DFT results

## the first transition state in the aqueous cleavage of the Si-N bond of Si(NH2)3-NHSi(OH)3 (a cluster model of silicon nitride) by F⁻, 3 further explicit waters, etchant at 1 mol/L, associative path; at this point: Si-F forms
B3LYP-D4/C-PCM results
Si-N distance (bond to the leaving group): 1.746 Å
magnitude of the imaginary frequency: 130 cm-1
Si-F distance (forming bond): 2.266 Å
angle between the forming bond and the bond to the leaving group: 81 degrees

## MoO3(C2H3NO2)²⁻ ion in water solution, distorted trigonal bipyramidal, singlet, ligand bound by 1 O on N and 1 carbonyl O; ligand, in any protonation state: acetohydroxamate
ωB97M-V/SMD//B3LYP-D4 with no outer waters results
Wiberg bond order from Mo to the ligand's O on N: 0.58
Wiberg bond order from Mo to the ligand's carbonyl O: 0.35
lowest Wiberg bond order from Mo to oxo: 1.42
highest Wiberg bond order from Mo to oxo: 1.44

## Al5Mo (R-3c), r2SCAN structure
DFT-PBEsol results
mean Fermi velocity: 6.52 ×10⁵ m/s

## amorphous InGaZnO4 (cooled at 3 K/ps), O vacancy (charge +1; the missing O was bonded to 1 In, 1 Ga and 1 Zn; nearest metals Ga at 1.9 Å, In at 2.1 Å, Zn at 2.2 Å, Ga at 3.6 Å and Ga at 3.7 Å)
DFT-HSE06 results
remark: not checked against measurements; a learned potential made the glass
energy relative to the mean of the two neighbouring charge states (positive if this form is never stable): 0.38 eV

## amorphous HfO2 sandwiched between Ti3AlC(001) electrodes, Al atom (bonded to 8 Ti at 2.65 to 2.92 Å and 1 Hf at 3.13 Å; in the electrode's outer plane) in a stack
r2SCAN ΔSCF results
remark: atoms' shifts narrowly missed their lab check; one small model of the interface; the stack's own moments are left out; the frozen core made Al's shifts 12% off in test molecules
core-level Al 2p binding-energy shift (relative to the mean line inside the electrode): -0.37 eV

## bare Ru(0001), reaction [C2H2N3]H* + HfCp(NMe2)3 → [C2H2N3]Hf(C5H5)(NMe2)2* + HNMe2 (HfCp(NMe2)3 = (cyclopentadienyl)tris(dimethylamido)hafnium) at a full inhibitor layer of 1,2,4-triazole (bound by triazole → C2H3N3*; 3.8 per nm²), 1.57 nm² cell
optB88-vdW//r2SCAN+rVV10 results
remark: not checked against measurements
transition-state energy (relative to the separated reactants): 0.67 eV
activation barrier (from the adsorbed state): 1.76 eV
reaction energy (from the separated reactants to the adsorbed products): -0.09 eV
reaction energy (from the separated reactants to the separated products): 0.42 eV

## anti-aligned PtS2-on-H-MoTe2 bilayer in the AbA BaC registry, sites lettered from the bottom, anions in capitals, strained to a common lattice
optB86b-vdW results
remark: not checked against measurements; sensitive to the choice of valence shells
interlayer spacing between the facing atomic planes: 3.159 Å

## O atom elimination from SO2F upon gas-phase electron capture to leave the SOF⁻ anion
B2GP-PLYP-D3(BJ)//ωB97X-D3(BJ) results
remark: not checked against measurements
thermochemical threshold energy at 0 K: 2.27 eV

## gas-phase reaction BMe2(OCH2CF3) → BMe2 + OCH2CF3
PBE0-D3(BJ) results
remark: not checked against measurements
bond dissociation enthalpy at 298 K: 551.0 kJ/mol
reaction entropy at 298 K and 1 bar: 196 J/(mol K)

## Zn(C3H2O4)2(H2O)²⁻ ion in water solution, trigonal bipyramidal, singlet, ligand bound by 4 carboxyl O; ligand, in any protonation state: malonate
B3LYP-D4/C-PCM with no outer waters results
shortest bond length from Zn to the ligand's carboxyl O: 2.019 Å
longest bond length from Zn to the ligand's carboxyl O: 2.060 Å
bond length from Zn to water: 2.115 Å

## Si(100)-(2×1):Cl with one Cl per dimer atom versus amorphous SiO2 with 4.1 OH nm⁻², initial uptake of SiH4 with no inhibitor, precursor at 10 Pa
transition-state theory on rev-vdW-DF2//r2SCAN+rVV10 (no better than guessing on published processes) results
remark: this method missed its lab check on sticking probabilities; first steps on ideal surfaces, not a film's selectivity; one patch of a glass that a learned potential made; the limits are for a further step that takes 1 s or no time; the slab has a lower form; this approach missed its lab check on selectivity
lower limit of log10 of the uptake rate on Cl-terminated Si over that on SiO2 (400 °C): -9.7
lower limit of log10 of the uptake rate on Cl-terminated Si over that on SiO2 (500 °C): -10.2
lower limit of log10 of the uptake rate on Cl-terminated Si over that on SiO2 (600 °C): -10.5
upper limit of log10 of the uptake rate on Cl-terminated Si over that on SiO2 (400 °C): -1.8
upper limit of log10 of the uptake rate on Cl-terminated Si over that on SiO2 (500 °C): -1.4
upper limit of log10 of the uptake rate on Cl-terminated Si over that on SiO2 (600 °C): -1.1

## Al2Ti (Cmmm), 0.2 at.% excess Al, with the a axis shorter than b
r2SCAN + transition-state theory with r2SCAN vibrations results
remark: this method missed its lab check on diffusion in compounds; a lower path may exist
Arrhenius activation energy at 300 °C of the net-transport (not tracer) diffusivity of Al (along a): 3.09 eV
log10 of the net-transport (not tracer) diffusivity of Al in cm²/s at 100 °C (along a): -42.9
log10 of the net-transport (not tracer) diffusivity of Al in cm²/s at 300 °C (along a): -29.3
log10 of the net-transport (not tracer) diffusivity of Al in cm²/s at 400 °C (along a): -25.2
prefactor of the net-transport (not tracer) diffusivity of Al (along a): 0.007 cm²/s
activation volume of the net-transport (not tracer) diffusivity of Al (along a): 0.99 atomic volumes

## adsorbed SiHF2 on Si-terminated NbSi2(10-12)
rev-vdW-DF2 results
shortest bond from adsorbate Si to surface Nb: 2.62 Å
shortest bond from adsorbate Si to surface Si: 2.83 Å
shortest bond from adsorbate H to surface Nb: 1.94 Å
longest F-Si bond length within the adsorbate: 1.63 Å
Si-H bond length within the adsorbate: 1.64 Å

## an isolated pair of neutral Rh and Cs atoms, lowest electronic state found, relative to the separate atoms
scalar-relativistic ωB97M-V results
remark: not checked against measurements
interaction energy (1.4 Å apart): 42.18 eV
interaction energy (1.5 Å apart): 25.78 eV
interaction energy (1.6 Å apart): 15.20 eV
interaction energy (1.8 Å apart): 4.012 eV
interaction energy (2 Å apart): -0.298 eV
interaction energy (2.2 Å apart): -1.598 eV

## CH2C* → CHC* + H* on C49 TiSi2(021) (Si-terminated, a < c < b setting)
optB88-vdW//rev-vdW-DF2 results
remark: the same calculation in rev-vdW-DF2 missed its lab check
activation barrier from the adsorbed reactant: 0.80 eV

## gas-phase dissociative electron capture by Ru(allyl) producing allyl⁻ and a free Ru atom
B2GP-PLYP-D3(BJ)//ωB97X-D3(BJ) results
remark: not checked against measurements; an atom's spin-orbit lowering may be too small
thermochemical threshold energy at 0 K: 2.41 eV

## elementary step Al(CH3CH(CH2)CH3)F2* ⟶ AlF2* + CH3CH(CH2)CH3* on Al/Ir-terminated IrAl(110)
r2SCAN+rVV10//rev-vdW-DF2 results
remark: the same calculation in rev-vdW-DF2 missed its lab check; an earlier saddle may be higher; no saddle was found on the path
energy of the proposed path's top above the adsorbed reactant: 0.17 eV
energy of the proposed path's top relative to the gas-phase reactant: -2.32 eV

## isolated neutral Ar–Cd diatomic system, lowest electronic state found, head-on collision, by centre-of-mass energy
scalar-relativistic LDA results
remark: not checked against measurements
distance of closest approach (at 1 eV): 2.327 Å
distance of closest approach (at 3 eV): 2.012 Å
distance of closest approach (at 10 eV): 1.673 Å
distance of closest approach (at 30 eV): 1.378 Å
distance of closest approach (at 100 eV): 1.063 Å
distance of closest approach (at 300 eV): 0.814 Å

## amorphous Ga-Zn oxide (Ga:Zn = 5:1), Ga atom (neighbours O at 1.86, 1.87, 1.88 and 1.90 Å; nearest metal Ga at 2.90 Å; 2.06 Å from the defect) at an O vacancy (charge +1; the missing O was bonded to 3 Ga; nearest metals Ga at 1.9 Å, Ga at 2.1 Å, Ga at 2.2 Å, Zn at 2.9 Å and Ga at 3.0 Å)
DFT-r2SCAN results
remark: not checked against measurements; a learned potential made the glass; it may ionize in a larger cell; this method's Ga and In couplings were 30 to 70% too small in two measured radicals; the isotropic part lacks core polarization; this form is never the stable one in HSE06
isotropic ⁶⁹Ga hyperfine coupling: 241 MHz
principal ⁶⁹Ga hyperfine value (smallest in size): 232 MHz
principal ⁶⁹Ga hyperfine value (middle in size): 235 MHz
principal ⁶⁹Ga hyperfine value (largest in size): 258 MHz

## 4H-SiC (P63mc), vacancy of Si next to interstitial O, 4H polytype, charge -1, spin 1/2, on the hexagonal site of Si, about Cs symmetry, nucleus: C with 4 Si at 1.88 to 1.90 Å, 2.87 Å from the atom with the most spin
r2SCAN on HSE06 geometries results
net spin on the atom (in its Voronoi cell): 0.026 electrons

## N3≡Si• dangling bond near the Si3N4/GaN polar-face interfaces, 1.0 Å into the amorphous Si3N4 from interface 2, the N face, (000-1), of GaN against Si3N4, total charge 0, reaction: Si• + H2 → Si-H + H
DFT-r2SCAN results
remark: one path at one site in one model; not checked against measurements
forward barrier: 0.56 eV

## the reaction SiF3I* → SiF3* + I* on Si-terminated tetragonal WSi2(112)
harmonic transition-state theory on r2SCAN+rVV10//rev-vdW-DF2 results
remark: the same calculation in rev-vdW-DF2 missed its lab check on barriers
log10 of the forward rate constant in s⁻¹ (200 °C): 8.6
log10 of the forward rate constant in s⁻¹ (300 °C): 9.3
log10 of the forward rate constant in s⁻¹ (400 °C): 9.7
log10 of the backward rate constant in s⁻¹ (300 °C, per site at unit coverages): -4.7
log10 of the reaction probability per collision from the gas (300 °C): -3.7

## Ge (P63/mmc), interstitial He at the I3 (T2) stacking fault on (0001), charge 0
PBEsol on rescaled r2SCAN geometries (VASP) results
remark: not checked against measurements
segregation energy (on the lowest site in or beside the fault, negative if bound): -0.006 eV

## amorphous In-Ga-Zn-O (In:Ga:Zn = 2:1:3), O atom (bonded to 2 In, 1 Ga and 1 Zn; 2.97 Å from the defect) at interstitial H (charge +1; as a hydroxyl; nearest metals Zn at 2.5 Å, In at 2.7 Å, In at 2.7 Å, In at 2.7 Å and Zn at 2.9 Å)
DFT-r2SCAN results
remark: not checked against measurements; a learned potential made the glass; includes a lasting rearrangement of the glass; without the cell's charged background, about 0.2 eV higher per unit of positive charge; with the core hole its sign may differ
initial-state O 1s binding-energy shift (relative to its element's mean in the defect-free film): 0.38 eV
initial-state O 1s binding-energy shift (relative to the same atom without the defect): 0.13 eV